Simulation summary

[hybrid DFT (HSE06)] CdCaC₄N₄S₄ (C2, no. 5): calculated minimum direct band gap = 4.093 eV
[HSE06+D3(BJ)] TiHf₂Se₄S₂ (P-1, no. 2): calculated E_g = 0.6 eV
[DFT-PBEsol] Tl₂SCl₆ (Fm-3m, no. 225), cell parameters taken from Cs₂SCl₆: calculated E_g = 2.3 eV
[r2SCAN+D3(BJ)] Au2TiAl (P4/mmm): average volume per atom = 16 A^3/atom
[PET-OMat-S (machine-learned potential)] ordered HgS₀.₂₅Se₀.₅Te₀.₂₅ (P-4m2, no. 115): Voigt–Reuss–Hill shear modulus = 13.68 GPa, Young's modulus (Voigt–Reuss–Hill average) = 36.81 GPa, elastic tensor component C11 = 64.24 GPa, elastic tensor component C12 = 21.06 GPa, elastic tensor component C13 = 34.91 GPa, elastic tensor component C33 = 47.33 GPa
[DFT (r2SCAN)] Mg₂K₃F₇ (I4/mmm, no. 139): m_h* (harmonic average over directions) = 3.546 m0
[HLE17] AlHg₂CuS₄ (I-42m, no. 121): electron effective mass = 0.18 m0
[mBJ] NiMgO₂ (Pmmm, no. 47), [001] axis strained by -4.5%, remaining dimensions unchanged: magnetization M = 0.0 μB/atom
[hybrid DFT (HSE06)] Al₂CoLaMg (P4/mmm, no. 123) (remark: doubtful: it includes the strain energy of another functional's geometry): formation energy from the elements = -0.3 eV/atom
[GAM] ordered CaMg₂Te₂.₅S₀.₅ (C2/m, no. 12) (remark: doubtful): electron effective mass = 0.34 m0
[DFT (LDA)] CdRbKFCl₃ (Imm2, no. 44): m_h* (harmonic average over directions) = 1.037 m0
[r2SCAN+D3(BJ)] Hf₄Si₂AsPTe₄ (I-42m, no. 121): calculated E_g = 0.0 eV
[evGW0@PBEsol] SrBa₂SeO₆ (Fm-3m, no. 225), cell parameters taken from Ba₂CaSeO₆: calculated E_g = 5.8 eV
[hybrid DFT (HSE06)] ZnCaSe₂ (R-3m, no. 166): calculated E_g = 2.5 eV
[hybrid DFT (HSE06)] Zr2VAl3 (R-3m), +2.4% uniaxial strain along [0001], other dimensions held: electronic DOS in a window of about ±0.2 eV centered on the Fermi energy = 0.431 states/eV per atom, spin polarization near the Fermi level = 13.79 %, largest single-site spin moment (m_max) = 2.101 Bohr magnetons, elastic strain energy = 7.401 meV atom⁻¹, σ (uniaxial, tension positive) = 5.290 GPa
[DFT-PBEsol] TiAuZnIn (F-43m) (remark: without LO-TO splitting): ω_max(Γ) = 164 1/cm